Computed values

Crystal	Case	Theory	Remark	Isotropic ¹¹⁵In hyperfine coupling [MHz]	Principal ¹¹⁵In hyperfine value (smallest in size) [MHz]	Principal ¹¹⁵In hyperfine value (middle in size) [MHz]	Principal ¹¹⁵In hyperfine value (largest in size) [MHz]
amorphous InGaZnO4 of low density (4.75 g/cm³)	In atom (neighbours O at 2.09, 2.10, 2.12 and 2.40 Å; nearest metal Ga at 3.17 Å; 2.31 Å from the defect) with the most spin in its sphere at an O vacancy (charge +1; the missing O was bonded to 3 In; nearest metals In at 2.2 Å, In at 2.3 Å, In at 3.0 Å, Zn at 3.2 Å and In at 3.7 Å)	HSE06 on r²SCAN geometries	not checked against measurements; a learned potential made the glass; this method's Ga and In couplings were 30 to 70% too small in two measured radicals; the isotropic part lacks core polarization; this form is never the stable one in HSE06	2168	2125	2130	2249